First-principles data

Within r2SCAN molecular dynamics, one impact of a neutral 50 eV Xe atom on monoclinic-phase HfO2(-111) without adsorbates (incident along the normal, aimed at a point 0.1 Å from the highest Hf atom, on a line that passes 1.69 Å from O at the top and 0.10 Å from Hf 0.9 Å below the top, slab at 0 K) (remark: not checked against measurements; one trajectory, not a mean) is found to have a kinetic energy of the reflected Xe of 3.30 eV, a share of its energy that the reflected Xe keeps of 6.6 %, an exit angle of the reflected Xe (from the normal) of 11 degrees and a scattering angle of the reflected Xe (from its incident direction) of 169 degrees.